SiO2 in P6222, +3.6% shear strain between [0001] and [11-20] by DFT (PBEsol) => theoretical band-gap energy 5.49 eV; vs observed: unstrained SiO2 (phase not stated): band gap 9.1 eV (298 K)
NaBiTi2O6 in P4mm, #99 by MACE-MPA-0 (machine-learned potential) (remark: doubtful: it relaxed to a cell whose proportions differ from the given one's by over 8%) => volume 13.6 Å^3/atom
GaS, 2D form, isotropic in-plane strain of +1.2% by PBE0 => electron affinity χ 3.57 eV
ordered W0.5Mo0.5O3 in P4cc, #103 by PET-OMat-S (machine-learned potential) => min. optical phonon freq. at Γ (imag. as negative) -107.3 cm⁻¹
Nb5Mn5Si6 in P31m, #157, under 6 GPa by DFT (PBE) => density of electronic states g(E) within roughly 0.4 eV on either side of the Fermi level 0.793 states/eV per atom, spin polarization near the Fermi level -5.60 %, largest on-site spin moment 2.418 μB
Cd3Bi2S2Cl8 in C2/m, #12 by LDA (VWN) => hole effective mass mh* harmonically averaged over directions 1.684 m₀
NiPd5Ge2Si in Pm, #6 by MACE-MPA-0 (machine-learned potential) => bulk modulus B 135 GPa
ScGaN2 in P3m1, on the lattice of AlGaN2 by GW (G0W0 from PBE) => theoretical band-gap energy 3.98 eV